Calculated properties

1. the reaction CH3NC(CH)O* → CH3NC(C)O* + H* on Ru(10-11): RPBE//rev-vdW-DF2 E<sub>a</sub> from the adsorbed reactant 0.62 eV
2. H loss from cyclo[C(CHC)CCCHCHCH]* to the surface, giving cyclo[C(CC)CCCHCHCH]* + H*, on Mo(321): r2SCAN+rVV10//rev-vdW-DF2 (remark: the same calculation in rev-vdW-DF2 missed its lab check) E<sub>a</sub> from the adsorbed reactant 1.06 eV